Computed values

Calculations on an O atom (in C3H11HfO6Ti; bonded to Ti and Hf; accepting an H bond from O) of the adsorbed product of the step Hf-O-H* + Ti(OMe)4 → Hf-O-Ti(OMe)3* + MeOH (earlier: HfCl4 binds at O-H and loses Cl as HCl, then H2O replaces the grafted group's Cl with OH, releasing HCl (three times)) on α-cristobalite SiO2(101) with 4.9 Q³ silanols/nm² (adsorbed at a surface density of 0.61 × 10¹⁴ per cm²) with r2SCAN+rVV10 (remark: the product may have lower forms) yield a bond length O-Ti of 1.79 Å, a bond length O-Hf of 2.07 Å, a hydrogen-bond length from H to its acceptor (accepted from O) of 1.74 Å and a height above the adsorbate-free surface's top heavy atom of 1.3 Å.
With r2SCAN+rVV10, we obtain for a surface O atom (bonded to Ti, and to Ti of the adsorbate; 0.3 Å below the adsorbate-free surface's top heavy atom) beside the adsorbed product of the step O-Ti(OiPr)3* + O3 → O-Ti(OiPr)2(OCMe2-OOOH)* (earlier: Ti(OiPr)4 binds at O-H and loses OiPr as iPrOH) on hydroxylated anatase TiO2(001), with 4.7 terminal OH per nm² (coverage 0.78 per nm²) (remark: the real surface's full reconstruction is left out; the product may have lower forms) a bond length O-Ti of 1.74 Å and a bond length O-Ti (to the adsorbate) of 1.87 Å.